Relaxed structures from a DFT study of N on P's site at the In core of the 90° Shockley partial in InP (F-43m)

They can include metastable forms and reference structures, such as a clean host or a free molecule. Learned potentials proposed many of the starting structures, and made any amorphous part.

The defect in the dipole's cell (In288NP287, charge +2), relaxed in r2SCAN:
576
Lattice="20.4103 -20.5032 0.021 22.9027 20.5032 -0.0398 0 0 16.707" pbc="T T T"
P 11.416 -10.656 0.02
In 13.833 -9.768 0.01
P 21.14 -7.262 0.005
P 28.308 -7.275 0.006
P 13.877 -7.183 0.003
In 16.335 -6.402 0.001
In 23.55 -6.398 0.003
In 30.706 -6.434 0.025
P 30.785 -3.869 0.01
P 37.694 -3.932 -0.004
P 23.697 -3.838 0.001
In 18.938 -2.989 0.006
In 26.105 -2.963 -0.007
P 19.317 -0.449 0.025
In 21.736 0.438 -0.007
P 36.875 2.938 -0.012
P 22.058 2.984 -0.001
P 14.96 3.069 0.007
In 17.35 3.874 0.008
In 24.48 3.861 -0.009
P 17.426 6.419 0.013
P 24.594 6.416 -0.004
P 31.883 6.364 0.036
In 19.821 7.268 0
In 27.016 7.261 -0.002
In 34.305 7.259 -0.01
P 12.649 9.784 -0.009
P 19.834 9.819 0.005
P 27.052 9.823 -0.009
In 15.044 10.624 0.034
In 22.231 10.682 -0.01
In 29.471 10.679 0.001
P 22.177 13.241 -0.018
P 29.442 13.244 -0.023
In 17.393 14.023 -0.005
In 24.58 14.09 -0.028
In 31.865 3.783 0.11
P 15.007 13.171 0.089
In 33.188 -3.089 0.288
In 14.522 0.56 0.273
P 33.935 -0.616 0.899
P 36.009 -0.63 1.737
In 12.09 0.499 1.765
P 12.749 -3.597 1.953
P 30.049 -0.499 2.005
In 4.643 0.438 2.04
In 25.379 0.445 1.994
In 40.843 0.449 2.032
P 11.429 2.984 2.04
In 6.743 3.909 1.989
In 9.073 7.267 2.036
In 23.221 17.507 2.039
P 22.843 20.056 2.035
P 17.62 -17.505 2.082
In 20.026 -16.643 2.084
P 19.909 -14.092 2.088
P 27.083 -14.06 2.07
In 15.026 -13.257 2.093
In 22.311 -13.234 2.084
P 15.034 -10.673 2.091
P 22.286 -10.681 2.088
P 29.454 -10.698 2.086
In 31.861 -9.901 2.091
In 17.465 -9.823 2.095
In 24.684 -9.818 2.088
In 10.218 -9.748 2.111
P 31.846 -7.366 2.096
P 17.522 -7.256 2.102
P 24.724 -7.266 2.089
P 10.24 -7.149 2.092
In 19.949 -6.406 2.096
In 27.125 -6.425 2.088
In 12.661 -6.22 2.063
P 27.231 -3.868 2.079
P 5.213 -3.836 2.092
P 20.103 -3.846 2.105
In 36.516 -3.144 2.099
In 7.645 -2.993 2.128
In 15.307 -2.963 2.057
In 22.529 -2.969 2.087
In 29.626 -3.041 2.094
P 7.102 -0.455 2.058
P 22.932 -0.427 2.067
P 4.385 2.988 2.056
P 18.487 2.97 2.095
P 25.704 2.992 2.065
In 35.542 3.725 2.075
In 20.888 3.848 2.091
In 28.161 3.826 2.073
In 13.78 3.945 2.07
P 35.506 6.324 2.065
P 20.996 6.403 2.09
P 28.243 6.395 2.08
P 13.832 6.469 2.089
In 30.677 7.246 2.128
In 16.243 7.257 2.099
In 23.399 7.273 2.086
P 16.243 9.8 2.118
P 23.432 9.832 2.081
P 30.711 9.832 2.091
In 18.635 10.656 2.094
In 25.844 10.687 2.078
P 18.584 13.208 2.093
P 25.807 13.25 2.065
In 20.969 14.081 2.073
In 28.222 14.104 2.068
P 20.837 16.638 2.052
In 34.227 -6.542 2.223
P 15.856 -0.472 2.191
In 18.246 0.42 2.159
P 33.032 2.886 2.248
P 34.167 -4.003 2.409
In 32.352 0.416 2.648
N 12.278 -0.365 4.003
P 39.565 -0.438 4.05
In 28.827 0.427 4.037
In 37.082 0.429 3.986
P 13.866 -7.159 4.146
In 11.761 -2.564 4.084
P 26.441 -0.44 4.133
In 1.128 0.435 4.144
P 14.877 2.918 4.128
P 36.848 2.974 4.144
P 7.911 3.164 4.143
In 39.285 3.845 4.124
In 10.347 3.93 4.1
P 10.255 6.457 4.143
P 29.534 13.341 4.148
P 24.44 16.646 4.133
In 19.638 17.525 4.128
P 21.226 -17.518 4.171
In 23.613 -16.645 4.17
P 16.272 -14.097 4.175
P 23.501 -14.099 4.175
In 18.693 -13.243 4.175
In 25.889 -13.238 4.168
P 11.421 -10.667 4.188
P 18.678 -10.685 4.177
P 25.855 -10.694 4.176
In 28.254 -9.875 4.174
In 13.831 -9.753 4.167
In 21.091 -9.829 4.177
P 21.144 -7.272 4.179
P 28.253 -7.336 4.178
In 30.664 -6.595 4.19
In 16.326 -6.369 4.19
In 23.549 -6.404 4.176
In 9.061 -6.196 4.178
P 30.643 -4.072 4.167
P 37.705 -3.907 4.201
P 16.44 -3.807 4.205
P 23.691 -3.849 4.172
P 9.145 -3.552 4.162
In 3.939 -3.004 4.17
In 18.909 -2.975 4.19
In 26.097 -2.988 4.165
P 3.548 -0.451 4.157
In 14.488 0.336 4.169
In 21.784 0.437 4.189
In 7.74 0.694 4.152
P 29.355 2.948 4.183
P 22.079 2.986 4.171
In 17.285 3.804 4.169
In 24.501 3.858 4.157
P 17.391 6.366 4.185
P 24.616 6.421 4.165
P 31.879 6.357 4.239
In 19.792 7.237 4.176
In 34.308 7.243 4.158
In 12.655 7.29 4.175
In 27.037 7.286 4.165
P 12.639 9.823 4.18
P 19.823 9.795 4.178
P 27.089 9.859 4.161
In 15.052 10.611 4.214
In 22.22 10.67 4.169
In 29.512 10.747 4.169
P 22.174 13.23 4.16
In 17.395 14.04 4.187
In 24.575 14.087 4.151
P 19.347 -0.441 4.264
In 31.848 3.775 4.329
P 15.027 13.149 4.265
In 32.928 -3.126 4.489
P 32.25 -0.636 5.126
In 11.548 0.505 5.824
P 30.172 -0.633 5.949
P 36.121 -0.502 6.131
In 40.817 0.437 6.139
In 12.668 -6.26 6.233
P 5.23 -3.83 6.246
P 12.747 -3.643 6.23
In 29.586 -3.128 6.24
In 7.664 -2.979 6.21
P 4.39 2.991 6.239
P 11.465 3.011 6.185
In 13.872 3.886 6.236
In 28.127 3.857 6.244
P 13.838 6.425 6.248
P 35.554 6.411 6.248
In 9.071 7.283 6.239
In 25.85 10.686 6.247
P 25.814 13.251 6.235
In 20.974 14.092 6.245
In 28.229 14.108 6.228
P 20.838 16.652 6.219
In 23.225 17.52 6.219
P 22.855 20.071 6.184
P 17.601 -17.513 6.255
In 20.016 -16.656 6.26
P 19.9 -14.1 6.267
P 27.083 -14.046 6.27
In 15.067 -13.212 6.263
In 22.304 -13.244 6.268
P 22.278 -10.689 6.27
P 29.455 -10.682 6.267
P 15.05 -10.642 6.251
In 31.859 -9.875 6.295
In 10.219 -9.755 6.272
In 17.481 -9.815 6.264
In 24.675 -9.826 6.264
P 17.536 -7.256 6.263
P 24.71 -7.276 6.268
P 31.847 -7.339 6.302
P 10.237 -7.156 6.265
In 27.113 -6.453 6.269
In 19.961 -6.407 6.268
P 20.113 -3.852 6.266
P 27.193 -3.9 6.265
In 22.536 -2.979 6.264
In 36.508 -3.05 6.272
In 15.265 -2.921 6.322
P 7.118 -0.436 6.275
P 22.946 -0.439 6.271
In 4.659 0.442 6.259
In 18.054 0.442 6.298
In 25.355 0.459 6.251
P 18.464 2.976 6.263
P 25.686 3.004 6.256
In 20.881 3.84 6.252
In 35.635 3.849 6.274
In 6.739 3.926 6.282
P 20.995 6.399 6.26
P 28.233 6.418 6.26
In 16.242 7.25 6.276
In 23.402 7.267 6.251
In 30.664 7.272 6.302
P 16.243 9.794 6.3
P 23.437 9.829 6.253
P 30.705 9.85 6.264
In 18.638 10.648 6.266
P 18.596 13.198 6.265
In 34.24 -6.53 6.369
P 15.547 -0.368 6.392
P 33.217 2.943 6.428
P 34.192 -3.988 6.485
In 33.842 0.465 6.819
P 10.618 -0.48 7.999
In 29.124 0.435 8.193
In 37.359 0.407 8.162
P 21.227 -17.52 8.345
In 13.837 -9.779 8.341
P 13.884 -7.198 8.308
P 37.696 -3.93 8.349
In 3.981 -2.988 8.348
In 11.304 -2.967 8.27
In 26.105 -2.963 8.348
P 39.747 -0.453 8.269
P 19.317 -0.443 8.333
P 26.635 -0.434 8.266
In 1.139 0.432 8.326
In 21.738 0.442 8.325
P 36.877 2.94 8.34
P 7.945 3.025 8.323
P 22.061 2.988 8.345
P 29.387 2.977 8.311
In 10.318 3.891 8.315
In 24.483 3.864 8.34
In 39.289 3.86 8.317
P 10.274 6.429 8.304
P 24.596 6.42 8.346
In 12.67 7.259 8.344
In 34.304 7.258 8.34
P 12.654 9.794 8.345
P 27.054 9.829 8.343
In 22.242 10.696 8.342
P 22.191 13.255 8.334
P 29.445 13.252 8.33
In 17.395 14.026 8.348
In 24.595 14.106 8.325
P 24.471 16.667 8.303
In 19.64 17.494 8.315
In 23.616 -16.651 8.357
P 16.276 -14.083 8.356
P 23.512 -14.096 8.353
In 18.697 -13.234 8.358
In 25.889 -13.195 8.355
P 11.416 -10.657 8.366
P 18.675 -10.674 8.359
P 25.876 -10.651 8.353
In 21.089 -9.821 8.359
In 28.281 -9.82 8.354
P 21.141 -7.262 8.363
P 28.307 -7.268 8.359
In 8.956 -6.376 8.364
In 16.336 -6.397 8.351
In 23.55 -6.398 8.36
In 30.706 -6.433 8.38
P 30.784 -3.867 8.364
P 8.868 -3.812 8.351
P 16.495 -3.842 8.358
P 23.697 -3.838 8.357
In 18.939 -2.983 8.357
P 3.594 -0.438 8.378
In 8.259 0.492 8.362
P 15.007 3.106 8.356
In 17.386 3.908 8.365
P 17.444 6.447 8.366
P 31.882 6.364 8.387
In 19.838 7.286 8.353
In 27.018 7.266 8.351
P 19.846 9.835 8.357
In 15.049 10.629 8.39
In 29.473 10.684 8.355
P 15.009 13.175 8.442
In 31.863 3.783 8.462
In 33.187 -3.089 8.641
In 14.569 0.598 8.594
P 33.932 -0.616 9.252
In 12.076 0.585 9.847
P 36.006 -0.629 10.089
P 12.762 -3.729 10.298
In 25.37 0.444 10.346
P 17.625 -17.501 10.434
In 20.035 -16.645 10.437
P 19.912 -14.092 10.441
P 27.09 -14.055 10.422
In 15.024 -13.254 10.444
In 22.316 -13.237 10.443
P 15.029 -10.67 10.438
P 22.287 -10.682 10.443
P 29.457 -10.688 10.433
In 31.865 -9.898 10.449
In 17.46 -9.82 10.447
In 24.685 -9.818 10.446
P 31.849 -7.363 10.45
P 24.724 -7.266 10.445
P 10.232 -7.18 10.449
In 19.944 -6.401 10.449
In 27.125 -6.426 10.445
In 12.675 -6.312 10.387
P 27.23 -3.868 10.434
P 5.236 -3.814 10.449
In 22.525 -2.966 10.44
In 29.625 -3.042 10.448
In 15.29 -2.939 10.424
P 30.046 -0.499 10.36
P 22.919 -0.423 10.413
In 40.858 0.453 10.373
P 4.4 2.977 10.414
P 11.433 3.019 10.391
P 18.508 2.983 10.449
P 25.698 2.99 10.418
In 35.54 3.725 10.427
In 28.156 3.822 10.425
In 6.751 3.91 10.406
In 13.794 3.945 10.421
In 20.902 3.857 10.443
P 35.504 6.324 10.415
P 21.006 6.412 10.443
P 28.238 6.39 10.433
P 13.846 6.473 10.448
In 9.075 7.277 10.39
In 23.407 7.281 10.438
P 23.439 9.84 10.434
P 30.704 9.819 10.443
In 18.641 10.664 10.448
In 25.849 10.697 10.431
P 18.59 13.216 10.446
P 25.817 13.261 10.419
In 20.976 14.087 10.425
In 28.232 14.123 10.423
P 20.845 16.644 10.403
In 23.231 17.511 10.391
P 22.863 20.061 10.366
In 10.212 -9.769 10.463
P 17.515 -7.252 10.455
P 20.098 -3.839 10.459
In 36.516 -3.142 10.452
In 7.657 -2.923 10.476
P 15.908 -0.451 10.499
P 7.303 -0.368 10.55
In 4.827 0.439 10.458
In 18.282 0.429 10.475
In 30.672 7.236 10.48
In 16.253 7.267 10.456
P 16.249 9.809 10.473
In 34.229 -6.539 10.578
P 33.031 2.885 10.6
P 34.168 -4.002 10.763
In 32.349 0.416 11.002
P 12.304 -0.431 12.232
In 37.083 0.431 12.335
In 11.631 -2.899 12.448
P 39.567 -0.436 12.387
In 28.82 0.425 12.391
P 21.229 -17.518 12.524
In 23.623 -16.655 12.526
P 16.269 -14.091 12.529
P 23.51 -14.104 12.528
In 18.692 -13.242 12.526
In 25.901 -13.242 12.527
P 11.419 -10.679 12.543
P 18.674 -10.682 12.529
P 25.858 -10.696 12.531
In 28.259 -9.881 12.53
In 13.831 -9.767 12.526
In 21.088 -9.827 12.53
P 21.139 -7.269 12.532
P 28.255 -7.34 12.533
P 13.859 -7.18 12.512
In 30.665 -6.595 12.544
In 16.311 -6.368 12.542
In 23.546 -6.402 12.53
In 9.026 -6.252 12.538
P 30.643 -4.072 12.521
P 23.688 -3.846 12.526
P 9.062 -3.642 12.537
In 3.938 -2.995 12.522
In 18.899 -2.967 12.543
In 26.094 -2.988 12.519
P 3.555 -0.448 12.481
P 26.431 -0.44 12.486
In 1.142 0.437 12.477
In 21.778 0.437 12.542
P 29.35 2.945 12.536
P 14.925 2.964 12.487
P 22.077 2.986 12.529
P 36.848 2.975 12.496
P 7.886 3.088 12.496
In 17.314 3.833 12.526
In 39.284 3.85 12.474
In 10.266 3.945 12.482
In 24.498 3.854 12.513
P 17.409 6.388 12.541
P 24.612 6.416 12.52
P 10.264 6.478 12.483
In 19.806 7.25 12.53
In 34.305 7.235 12.512
In 12.662 7.289 12.535
In 27.032 7.276 12.518
P 12.646 9.825 12.535
P 19.829 9.804 12.532
P 27.077 9.846 12.515
In 22.225 10.675 12.523
In 29.499 10.723 12.523
P 22.176 13.234 12.513
P 29.507 13.307 12.504
In 17.397 14.043 12.54
In 24.577 14.089 12.504
P 24.441 16.647 12.484
In 19.64 17.526 12.478
P 37.707 -3.904 12.553
P 16.429 -3.802 12.558
P 19.34 -0.433 12.612
In 14.704 0.395 12.57
P 31.876 6.351 12.592
In 15.056 10.615 12.569
P 15.03 13.152 12.619
In 8.381 0.576 12.731
In 31.845 3.77 12.683
In 32.928 -3.125 12.843
P 32.249 -0.636 13.48
In 10.859 0.585 14.066
P 30.17 -0.633 14.302
P 36.124 -0.501 14.482
In 40.807 0.437 14.479
P 11.438 3.036 14.537
P 22.838 20.068 14.507
P 17.595 -17.513 14.605
In 20.011 -16.655 14.607
P 19.9 -14.099 14.617
P 27.086 -14.066 14.627
In 15.065 -13.208 14.622
In 22.306 -13.245 14.614
P 22.278 -10.689 14.62
P 29.457 -10.694 14.624
P 15.044 -10.636 14.62
In 31.858 -9.879 14.647
In 10.213 -9.774 14.629
In 17.477 -9.813 14.618
In 24.677 -9.828 14.616
P 17.529 -7.254 14.614
P 24.71 -7.277 14.621
P 10.229 -7.185 14.622
In 27.114 -6.456 14.623
In 19.954 -6.403 14.621
In 12.664 -6.3 14.622
P 5.197 -3.858 14.6
P 27.193 -3.902 14.619
P 20.108 -3.848 14.617
P 12.728 -3.713 14.632
In 29.586 -3.129 14.594
In 22.532 -2.977 14.617
In 36.509 -3.049 14.625
In 7.603 -2.945 14.596
P 6.98 -0.454 14.619
P 22.932 -0.436 14.632
In 4.617 0.431 14.611
In 25.346 0.457 14.607
P 4.381 2.985 14.6
P 18.468 2.97 14.623
P 25.682 3 14.612
In 20.88 3.837 14.613
In 35.635 3.849 14.628
In 6.749 3.894 14.596
In 13.826 3.854 14.585
In 28.123 3.852 14.599
P 13.84 6.406 14.603
P 20.993 6.395 14.617
P 28.229 6.412 14.615
P 35.554 6.411 14.604
In 16.234 7.244 14.631
In 9.074 7.265 14.591
In 23.399 7.261 14.607
P 23.43 9.821 14.608
P 30.699 9.836 14.618
In 18.636 10.645 14.62
In 25.841 10.673 14.603
P 18.593 13.195 14.618
P 25.799 13.235 14.591
In 20.971 14.089 14.598
In 28.212 14.088 14.585
P 20.832 16.649 14.572
In 23.218 17.517 14.568
P 31.848 -7.341 14.656
In 34.239 -6.531 14.722
In 15.236 -2.92 14.664
In 18.088 0.43 14.684
In 30.66 7.262 14.657
P 16.243 9.79 14.655
P 34.193 -3.987 14.838
P 15.611 -0.381 14.812
P 33.217 2.942 14.782
In 33.844 0.465 15.171
P 10.619 -0.383 16.512
In 29.125 0.435 16.546
In 37.36 0.405 16.516
In 11.26 -2.87 16.604
P 39.75 -0.453 16.621
P 26.636 -0.434 16.618
In 8.202 0.421 16.648
In 10.302 3.862 16.641
P 21.21 -17.519 16.699
In 23.6 -16.646 16.694
P 16.276 -14.084 16.71
P 23.507 -14.093 16.705
In 18.696 -13.234 16.708
In 25.89 -13.201 16.695
P 18.675 -10.674 16.71
P 25.876 -10.656 16.707
In 21.089 -9.821 16.708
In 28.282 -9.828 16.707
In 8.952 -6.372 16.706
P 8.856 -3.812 16.697
P 16.494 -3.849 16.695
In 3.954 -3.007 16.693
P 3.478 -0.469 16.694
In 1.061 0.429 16.674
P 7.933 2.98 16.66
P 29.389 2.977 16.665
In 39.286 3.859 16.67
P 10.264 6.408 16.673
In 12.657 7.247 16.683
P 24.446 16.649 16.658
In 19.638 17.493 16.669
